Relaxed structures from a DFT study of H2O adsorbed on Si-terminated TaSi2(10-12) precovered with 11.8 O per nm²

They can include metastable forms and reference structures, such as a clean host or a free molecule. Learned potentials proposed many of the starting structures, and made any amorphous part.

A slab (O18Si60Ta27), relaxed in rev-vdW-DF2 with the first 45 atoms held:
105
Lattice="14.3049 0 0 -4.6427 10.6756 0 0 0 22.5" pbc="T T F"
Si 10.787 1.638 6
Si 6.519 2.264 6.038
Si -0.298 5.197 6
Si 9.74 5.822 6.038
Si 2.923 8.755 6
Si -1.344 9.381 6.038
Si 13.721 0.529 6.488
Si 2.636 4.087 6.488
Si 5.857 7.646 6.488
Ta 8.317 0.564 6.88
Si 4.068 1.101 6.86
Ta 11.538 4.123 6.88
Si 7.289 4.66 6.86
Ta 0.454 7.681 6.88
Si 10.509 8.218 6.86
Ta 0.257 3.004 7.31
Ta 3.478 6.563 7.31
Ta 6.698 10.121 7.31
Ta 1.67 0.107 7.74
Ta 4.891 3.665 7.74
Ta 8.112 7.224 7.74
Si 9.069 3.049 7.759
Si -2.015 6.607 7.759
Si 1.205 10.166 7.759
Si 12.182 1.921 8.132
Si 1.098 5.48 8.132
Si 4.319 9.038 8.132
Si 6.761 2.045 8.581
Si 2.493 2.671 8.62
Si 9.981 5.604 8.581
Si 5.714 6.229 8.62
Si -1.103 9.162 8.581
Si 8.935 9.788 8.62
Si 9.695 0.936 9.069
Si -1.389 4.494 9.069
Si 1.831 8.053 9.069
Si 0.042 1.508 9.442
Si 3.263 5.067 9.442
Si 6.483 8.625 9.442
Ta 4.291 0.971 9.461
Ta 7.512 4.53 9.461
Ta 10.733 8.088 9.461
Ta 10.536 3.411 9.891
Ta -0.548 6.97 9.891
Ta 2.672 10.528 9.891
Ta 11.924 0.501 10.324
Si 5.037 3.43 10.28
Si 8.28 7.003 10.289
Si -2.833 10.553 10.322
Ta 0.841 4.084 10.422
Ta 4.08 7.641 10.415
Si 8.198 2.318 10.7
Si 11.443 5.851 10.698
Si 0.332 9.441 10.673
Si 2.744 2.452 11.158
Si 5.991 6.041 11.158
Si 1.682 6.631 11.233
Si 9.135 9.564 11.227
Si 12.735 2.987 11.335
Si 4.928 10.231 11.268
Si 5.671 1.289 11.621
Si 8.904 4.783 11.643
Si -2.171 8.43 11.573
Ta 0.265 1.255 12.029
Ta 3.57 4.894 11.992
Ta 6.793 8.455 11.991
Si 10.324 1.98 12.065
Si -0.783 5.571 12.076
Si 2.427 9.201 12.131
Ta 6.49 3.765 12.328
Ta 3.304 0.226 12.424
Ta 9.846 7.281 12.352
Ta 0.016 8.059 12.816
Ta 7.878 1.045 12.923
Ta 11.11 4.53 12.968
Si 1.301 3.915 13.172
Si 4.274 7.699 13.165
O 1.506 0.084 13.442
O 8.07 7.304 13.361
Si 3.507 2.642 13.529
O 4.75 3.824 13.474
Si 6.943 6.09 13.66
Si 5.016 9.877 13.729
O 0.352 2.643 13.826
O 3.268 6.472 13.844
O 6.727 9.904 13.792
Si 12.783 0.18 13.919
Si 12.953 2.762 13.937
O 11.017 6.391 13.917
O 5.696 7.136 13.931
O -0.258 9.937 13.917
Si 1.572 6.535 13.959
Si -3.899 9.355 14
O 7.451 2.743 14.081
Si -2.042 7.474 14.207
Si 8.385 4.082 14.261
Si 1.404 9.939 14.319
O -1.791 4.201 14.475
O 1.232 5.005 14.455
O 8.942 0.396 14.564
O 9.918 3.984 14.601
O 12.393 1.51 14.835
O 9.104 9.888 14.852
O 7.553 5.306 15.004
O -2.796 8.677 15.055
